According to r2SCAN, RbEu(SO4)2 in C2/c has a m_e* of 16.00 m₀.
At the r2SCAN+rVV10 level, orthorhombic Cs3RbOCl2 in Immm shows a m_e* of 0.47 m₀.
According to r2SCAN, orthorhombic BaV2O5(SeO3) in Pnma has a m_e* of 2.60 m₀.
According to r2SCAN+U+rVV10, monoclinic CsFe2PuCl8 in C2 has a m_e* of 33.00 m₀.
According to r2SCAN, monoclinic Ca4FeNi2C5 in C2/m has a m_e* of 1.10 m₀.
At the r2SCAN+rVV10 level, Na2AgBiBr6 in R3 shows a m_e* of 0.84 m₀.
At the r2SCAN+rVV10 level, triclinic C7H12Cl3NO4S in P-1 shows a m_e* of 3.50 m₀.
At the r2SCAN+rVV10 level, cubic manganese bismuth selenide in Fd-3m shows a m_e* of 0.39 m₀.
According to r2SCAN+rVV10, Rb2KAt3 in P-3m1 has a m_e* of 0.28 m₀.
According to r2SCAN+U+rVV10, cubic Rb2PbNiBr6 in Fm-3m has a m_e* of 2.00 m₀.
At the r2SCAN level, zircon-type lanthanum phosphate shows a m_e* of 9.80 m₀.
At the r2SCAN+rVV10 level, tetragonal NpI4Cl in I4/m shows a m_e* of 4.10 m₀.
At the r2SCAN level, orthorhombic BaLaCuO3 in Cmcm shows a m_e* of 1.60 m₀.
According to r2SCAN+U, monoclinic KCaCrO4 in P2_1/m has a m_e* of 4.60 m₀.
According to r2SCAN, hexagonal zinc sulfide in P6_3mc has a m_e* of 0.20 m₀. When ZnS (phase not stated) is measured, the electron mass is 0.28 m_e (300 K).
At the r2SCAN+rVV10 level, triclinic C18H10ClN3O3 in P-1 shows a m_e* of 7.60 m₀.